{"formula": "one Mn atom on free-standing monolayer 1T-HfSe2 with two Se vacancies, one in each face and as close as they can be", "xc": "RPBE on r²SCAN+rVV10 geometries", "remark": "the same calculation in r2SCAN+rVV10 missed its lab check; the empty opening is metastable", "binding energy (at its deepest site, against the free atom, positive if bound) [eV]": 2.38, "energy relative to an adatom on the pristine sheet (at its deepest site) [eV]": -0.57}
{"formula": "NF3 adsorbed on bare Co(0001)", "case": "coverage 1.19 per nm², intact", "xc": "r²SCAN+rVV10", "remark": "at best metastable, as a reacted form is lower in r2SCAN+rVV10", "net Bader charge on the adsorbate [e]": -0.17, "work function change on adsorption [eV]": -0.24, "magnitude of the adsorbate's Hirshfeld spin moment [μB]": 0.06}
{"formula": "gaseous IrO2(OH)2", "case": "name: dihydroxodioxoiridium", "xc": "ωB97X-D3(BJ)", "Hirshfeld charge on the Ir atom [e]": 0.72, "Hirshfeld charge on each lone O on the central Ir [e]": -0.25, "least positive Hirshfeld charge on one hydroxo ligand [e]": -0.11, "most positive Hirshfeld charge on one hydroxo ligand [e]": -0.10, "Hirshfeld spin population on the Ir atom": 0.39, "Hirshfeld spin population on each lone O on the central Ir": 0.31}
{"formula": "uncovered Ru(0001) surface", "case": "reaction F* + SiF3* → SiF4 (ligand's removal by a reducing agent's fragment; following SiF4 → SiF3* + F*; the grafted Si is bonded to three Ru of the surface), cell cross-section 1.01 nm² parallel to the surface", "xc": "RPBE//r²SCAN+rVV10", "remark": "not checked against measurements; a higher saddle may lie on the way", "overall barrier (largest rise from any state to a later one, desorption included) [eV]": 0.32}
{"formula": "amorphous In-Ga-Zn oxide (In:Ga:Zn = 1:3:2)", "case": "O atom (neighbours Ga at 1.87 Å (which has 4 O), Ga at 1.87 Å (4 O), Ga at 1.88 Å (4 O)), defect-free, quenched sample 4, 1 eV broadening, energy scale calibrated to ZnO's measured peak", "xc": "LAK with a full core hole on r²SCAN geometries", "remark": "not checked against measurements; a learned potential made the glass", "peak cross-section of the O K-edge absorption (1st of 2 peaks) [Mb]": 1.31, "peak cross-section of the O K-edge absorption (2nd of 2 peaks) [Mb]": 1.14}
{"formula": "gaseous AsH2(iPr)⁺", "case": "doublet, cation of: isopropylarsine", "xc": "ωB97X-D3(BJ)", "Hirshfeld charge on the As atom [e]": 0.54, "Hirshfeld charge on each lone H on the central As [e]": 0.07, "Hirshfeld charge on the isopropyl ligand [e]": 0.31, "Hirshfeld spin population on the As atom": 0.77, "Hirshfeld spin population on each lone H on the central As": 0.04, "Hirshfeld spin population on the isopropyl ligand": 0.15}
{"formula": "process HfF(OH)3(g) + e⁻ → Hf(OH)3(g) + F⁺(g) + 2e⁻", "xc": "B2GP-PLYP-D3(BJ)//ωB97X-D3(BJ)", "remark": "not checked against measurements", "thermochemical threshold energy at 0 K [eV]": 24.29}
{"formula": "intralayer interstitial N_i in unsupported monolayer WSi2N4", "xc": "rev-vdW-DF2", "remark": "the same atoms are lower as another defect; not checked against measurements", "binding energy of the free neutral atom to the sheet (positive if bound) [eV]": -0.61}